Calculated properties

DFT (PBEsol) gives Cl substituting for S (next to 2 Hf and 1 Sn) in a sheet of HfSnS4 (4.17% Cl) a z_max − z_min of the atomic positions of 3.050 Å, a ⟨d⟩ from the doped site to its 3 NNs of 2.754 Å and a change in the in-plane area per atom of 0.782 %.

DFT (PBEsol) gives a neutral Mo vacancy (next to 3 C and 3 N) in TiMoCN [P3m1] (32-atom cell) a density of states N(E) averaged over approximately E_F ± 0.4 eV of 0.490 states/eV per atom.

DFT (PBEsol) gives a (010) slab of Ir3Rh [C2/m, No. 12] (4.1 Å thick layer) a ⟨d_NN⟩ of 2.537 Å, a film thickness t from the outermost nuclear positions of 2.514 Å and a shortest interatomic distance of 2.475 Å.

PET-OMat-S (machine-learned potential) gives a (001) slab of cuprostibite (Cu2Sb) (18.4 Å thick layer) a surface energy γ of 0.56 J/m^2.

DFT (PBEsol) predicts that Sc2TaNbO8 [P2, No. 3] has an average distance from Sc to its 6 nearest neighbors of 2.106 Å.

HSE06@PBE predicts that a 2D sheet of epsilon-InSe (1L) has an ionization energy of 6.45 eV.

DFT (PBEsol) predicts that SnC [Pnnm] has a formation enthalpy of 0.80 eV per atom.

SevenNet-0+D3(BJ) (machine-learned potential) gives a (100) slab of high-temperature tetragonal NbPO5 (6.5 Å thick layer) a surface energy γ of 1.14 J/m^2.

PBE+D3(BJ) gives a neutral As vacancy in Li3As [P6/mmm] (32-atom cell) (remark: doubtful: the moment doesn't fit the electron count, so bands are partly filled on this k-mesh) a total spin magnetic moment of the cell of 0.889 μB and a maximum local spin moment of 0.017 μB.

DFT (PBEsol) predicts that B_O in NbO [Pm-3m, No. 221] (on 1 of 12 sublattice sites) has a substitutional energy of 6.03 eV.

PBE+D3(BJ) gives Si_P in In3Ga3P2As4 [P2, No. 3] (on 1 of 4 sublattice sites) (remark: doubtful: the cell isn't fully relaxed) a substitutional energy of 1.51 eV.

PBE+D3(BJ) gives AgCuAl2 [Pmmm, No. 47] a density of states N(E) averaged over approximately E_F ± 0.4 eV of 0.298 states/eV per atom.

DFT (PBE) gives WSn2 [P6222, No. 180] an average volume per atom of 19.9 Å³ per atom.

Experiment gives Cs2O (R-3m) a band gap of 2.0 eV (n-type). DFT (PBE) gives a (11-20) slab of anti-CdCl2-type Cs2O (10.3 Å thick layer) a calculated band-gap energy of 0.78 eV.

SevenNet-l3i5 (machine-learned potential) gives Cd4TeSe3 [P-43m] a Voigt–Reuss–Hill shear modulus of 12.86 GPa, a polycrystalline Young's modulus (Hill) of 34.93 GPa, an excess enthalpy over a mechanical mixture of F-43m CdTe and F-43m CdSe of 9.329 meV/atom, a Poisson's ratio (Voigt–Reuss–Hill average) of 0.358, a longitudinal wave speed c_L in a polycrystal of 3.284 km s⁻¹ and a transverse wave speed c_T in a polycrystalline solid of 1.546 km s⁻¹.

PBE+D3(BJ) gives As_Se (site 1 of 3) in NbMoSSe3 [P3m1, No. 156] (on 1 of 12 sublattice sites) a substitutional energy of 1.49 eV.